Computed values

At the r²SCAN+rVV10 level, the reaction MoO2Br2 → MoO2Br2* (in which the surface's Si-N bond parts) on amorphous Si₃N₄ surface with 4.3 NH₂ nm⁻² and 4.3 NH nm⁻² (supercell area of 1.16 nm²) (remark: this method missed its lab check on barriers; its edge-sharing tetrahedra may be unusually reactive; one patch of a glass that a learned potential made; the slab has a lower form) shows an activation barrier relative to the adsorbed state of 1.25 eV and a transition-state energy referenced to the reactants at infinite separation of -0.27 eV.

According to HSE06-D3(BJ)//r²SCAN+rVV10, the reaction Ru(tmm)(CO)3 → Ru(tmm)(CO)2* + CO (Ru(tmm)(CO)3 = tricarbonyl(trimethylenemethane)ruthenium) on amorphous SiO₂ with 4.1 OH/nm² (supercell area of 1.45 nm²) (remark: r2SCAN+rVV10 missed its lab check on barriers; one patch of a glass that a learned potential made; the adsorbed and transition states count from slightly different forms of the surface; the saddle may be that of another motion; the slab has a lower form) has an activation barrier relative to the adsorbed state of 1.88 eV.

According to HSE06-D3(BJ)//r²SCAN+rVV10, the reaction SiCl2(g) + Cl* → SiCl3* (insertion in a surface bond) at a surface Si atom on Cl-terminated Si(001)-(2×1) under −1.5% in-plane strain (surface supercell of 2.29 nm²) (remark: not checked against measurements) has an Ea from the adsorbed state of 0.38 eV, an apparent barrier referenced to separated reactants of 0.00 eV, an Ea,rev of 1.64 eV and an energetic span of the reaction path (largest rise from any state to a later one) of 0.38 eV.

According to rev-vdW-DF2//r²SCAN+rVV10, the etch step *AlF3 + *O + HF(g) + HF(g) → *AlF3-F + *O-H + HF(g) (HF splitting its H-F bond over AlF3 and O, with a second HF as the proton's relay) on fluorinated α-Al2O3(0001), with 15.3 bridging F per nm² (cell area 1.37 nm²) (remark: not checked against measurements; a lower path may exist; a surface atom is also pulled from its site) has an Ea from the adsorbed state of 3.68 eV, an energy of the TS referenced to the separated reactants of 3.21 eV and a reverse activation barrier relative to the adsorbed products of 3.24 eV.

At the ωB97M-V//r²SCAN+rVV10 level, the reaction N-AlMeCl* + NH3 → N-AlCl(NH2)* + CH4 (co-reactant's ligand exchange; following N-H* + AlMe2Cl → N-AlMeCl* + CH4; the grafted Al is bonded to one N and one NH2 of the surface) on AlN(101̄0) with NH₂ on every surface Al and H on every surface N, one per atom (surface supercell of 0.93 nm²) (remark: r2SCAN+rVV10 missed its lab check on barriers) shows an Ea from the adsorbed state of 1.82 eV, an apparent barrier referenced to separated reactants of 1.39 eV, an Ea,rev (from adsorbed products) of 2.67 eV and an energetic span δE, max(Ej − Ei) with state j after state i, desorption included of 1.82 eV.

At the rev-vdW-DF2//r²SCAN+rVV10 level, the reaction SiHCl3(g) + H* → SiHCl2* + HCl(g) (exchange with a surface group; the two bonds swap partners) at a surface Ge atom next to Si on Si(001)-(2×1)-H surface (surface supercell of 2.36 nm²) (remark: not checked against measurements) shows an Ea from the adsorbed state of 1.61 eV, an apparent barrier referenced to separated reactants of 1.34 eV, an Ea,rev (from adsorbed products) of 1.11 eV and an energetic span δE, max(Ej − Ei) with state j after state i, desorption included of 1.61 eV.

At the r²SCAN+rVV10 level, the etch step (*Ge)2(*GeH)GeH + H2O(g) → (*Ge)2(*GeH)Ge(OH) + H2(g) (H2O replacing H) on Ge(100)-(2×1), with one H on each dimer atom (1.28 nm² cell) (remark: this method missed its lab check on barriers) shows an Ea (from the adsorbed state) of 1.86 eV, a ΔE‡ measured from the separated reactants of 1.59 eV, an Ea,rev (from adsorbed products) of 1.66 eV and a maximum energy increase from any state to any later state along the reaction path, counting desorption of 1.86 eV.